DFT results

We ran HSE06@PBE on a (0001)-oriented beta-Si3N4 surface (4.4 Å film) and found that its computed band gap is 2.62 eV. As measured, bulk Si3N4 (amorphous) has a band gap of 5.0 eV (approximate value).